{"formula": "Cu₂InGa₅P₄S₄", "sg": "I4̄2m, tetragonal", "xc": "DFT (r2SCAN)", "density ρ [g/cm3]": 4.362, "average nearest-neighbor distance ⟨d_NN⟩ [Å]": 2.339, "a-axis length [Å]": 5.444, "lattice constant c [Å]": 21.65, "average bond length from In to its 4 closest atoms [Å]": 2.499, "average bond length from Ga to its 4 closest atoms [Å]": 2.345}
{"formula": "(100) trirutile nickel tantalate surface", "case": "7.1 Å slab", "xc": "HSE12s", "max. atomic spin moment m_s [μ_B]": 1.802}
{"formula": "Na₄Ag₂SbBi", "sg": "Amm2, orthorhombic", "case": "neutral Ag vacancy, 32-atom simulation cell, with respect to the elemental phases", "xc": "PET-OMat-S (machine-learned potential)", "formation enthalpy [eV]": 0.69}
{"formula": "Li₂HfZr₃N₆", "sg": "Cm, monoclinic", "xc": "SCAN", "theoretical band gap [eV]": 2.15}
{"formula": "WRh₄Pt₄", "sg": "I4/mmm, tetragonal", "xc": "rMS-RPBEl", "remark": "doubtful: it includes the strain energy of another functional's geometry", "enthalpy of formation [eV per atom]": -0.22}
{"formula": "Ti3MoN2", "sg": "C2/m", "case": "(100) surface, 8.5 Å film", "xc": "DFT (r2SCAN)", "electron work function [eV]": 3.29}
{"formula": "AlPSe₃", "sg": "R3, rhombohedral", "xc": "PET-OMAD-S+D3(BJ) (machine-learned potential)", "cell volume per atom [Å^3/atom]": 20.6}
{"formula": "ScBiSe3", "sg": "P21/m", "case": "(010) surface, 3.9 Å film", "xc": "DFT (r2SCAN)", "surface energy [J/m^2]": 0.35}